sapphire (alumina), defect pair of a Cu interstitial defect and Mg incorporated on the Al sublattice, charge +1, spin 1/2, about C1 symmetry, nucleus: Mg with 6 O at 1.91 to 2.08 Å and 1 Cu at 2.20 Å, part of the defect, 2.2 Å from the atom with the most spin; HSE06 (remark: the isotropic part lacks core polarization); principal value of A(²⁵Mg) with the lowest magnitude 0.91 MHz; intermediate-magnitude principal value of the ²⁵Mg hyperfine tensor 1.54 MHz; largest-magnitude principal value of the ²⁵Mg hyperfine tensor 1.66 MHz
magnesium oxide (MgO), defect pair of Na incorporated on the Mg sublattice and Ga incorporated on the Mg sublattice, charge -1, spin 1/2, about C2v symmetry, nucleus: Mg with 6 O at 2.03 to 2.12 Å, 4.31 Å from the atom with the most spin, mean of 2 alike; HSE06 (remark: this charge is never the stable one; the isotropic part lacks core polarization); principal value of A(²⁵Mg) with the lowest magnitude -6.95 MHz; intermediate-magnitude principal value of the ²⁵Mg hyperfine tensor -6.95 MHz; largest-magnitude principal value of the ²⁵Mg hyperfine tensor -7.95 MHz
h-boron nitride (P6_3/mmc), defect pair of O incorporated on the N sublattice and Mg incorporated on the B sublattice, at the measured lattice, charge -1, spin 1/2, about Cs symmetry, nucleus: Mg with 3 N at 1.92 to 2.29 Å and 1 O at 2.01 Å, part of the defect, 2.39 Å from the atom with the most spin; HSE06 (remark: the isotropic part lacks core polarization); principal value of A(²⁵Mg) with the lowest magnitude -45.9 MHz; intermediate-magnitude principal value of the ²⁵Mg hyperfine tensor -45.9 MHz; largest-magnitude principal value of the ²⁵Mg hyperfine tensor -57.9 MHz
rutile titanium dioxide, defect pair of Mg incorporated on the Ti sublattice and Mg incorporated on the Ti sublattice, charge -1, spin 1/2, about C1 symmetry, nucleus: Mg with 6 O at 1.90 to 2.07 Å, part of the defect, 2.07 Å from the atom with the most spin; HSE06 (remark: this charge is never the stable one; the isotropic part lacks core polarization); principal value of A(²⁵Mg) with the lowest magnitude 1.29 MHz; intermediate-magnitude principal value of the ²⁵Mg hyperfine tensor 1.88 MHz; largest-magnitude principal value of the ²⁵Mg hyperfine tensor 2.14 MHz